[r²SCAN+rVV10 with HSE06 band edges] C2/m Al2O3(100) on F-43m CdS(100): valence-band offset (film minus the substrate) = -1.86 eV, conduction-band offset (film minus the substrate) = 2.67 eV
[r²SCAN+rVV10 with HSE06 band edges] BiVO4(010) [C2/c] with a Ge2Sb2Te5(0001) [P-3m1] overlayer: valence-band offset (film minus the substrate) = 2.70 eV, conduction-band offset (film minus the substrate) = -0.103 eV
[HSE06+SOC] junction between Cd0.9375Hg0.0625Se and ZnTe, strained to GaSb (001): conduction-band offset (second layer minus the first layer) = 1.42 eV, valence-band offset (first layer minus the second layer) = -0.721 eV, calculated band gap of the first layer = 1.26 eV, calculated band gap of the second layer = 1.96 eV
[HSE06+SOC] junction between Ge and GaAs, strained to AlAs (110): valence-band offset (first layer minus the second layer) = 0.581 eV, calculated band gap of the first layer = 0.670 eV, calculated band gap of the second layer = 1.27 eV [measured: the interface of Ge with GaAs: valence band offset 0.55 eV (in size)]
[r²SCAN+rVV10] Ti2InN(0001) [P6_3/mmc] on top of TiN(100) [Fm-3m]: interfacial work of separation = 3.07 J m-2, minimum distance across the interface d_min = 2.10 angstrom, contact potential difference Φ(film) − Φ(substrate) = 1.97 eV
[r²SCAN+rVV10] SrPd5(10-10) [P6/mmm] on top of ZnAl2Se4(100) [I-4] (remark: this method failed a lab check: work of separation): interfacial work of separation = 1.63 J m-2
[r²SCAN+rVV10 with HSE06 band edges] BaAg2(011) [Imma] on AgAlSe2(101) [I-42d] (remark: this method failed a lab check: a barrier's change between two metals on one substrate): n-type SBH = 0.440 eV, p-type SBH = 1.87 eV
[r²SCAN+rVV10] monolayer MoSe2 in contact with HfN(100): unrelaxed work of adhesion = 1.26 J m-2, interlayer distance = 2.90 angstrom, work function Φ of the contact = 2.29 eV, vacuum level change (sheet-covered minus bare surface) = 2.02 eV